DFT results

Q: What does HSEsol give for BiK2SbF12 (Cmmm) (+3% [100] uniaxial strain)?
A: The computed direct band gap is 5.289 eV.

Task: estimate the PBE result for a sheet of Sb2S3 (+2% biaxial strain in its plane).
Answer: computed direct band gap 1.336 eV